DFT results

[r²SCAN] amorphous In-Zn oxide (In:Zn = 1:2), O atom (bonded to 1 In and 3 Zn; 3.23 Å from the defect) at an O vacancy holding one H (charge -1; as H on metal; the missing O was bonded to 1 In and 3 Zn; nearest metals Zn at 1.9 Å, Zn at 2.1 Å, In at 2.3 Å, Zn at 2.4 Å and Zn at 2.8 Å) (remark: such values missed their lab check; a learned potential made the glass; it may ionize in a larger cell; metals trap two of the electrons, and in HSE06 such forms are almost never as stable as charge +1): quadrupole coupling C_Q of ¹⁷O = -2.49 MHz, field-gradient asymmetry η = 0.86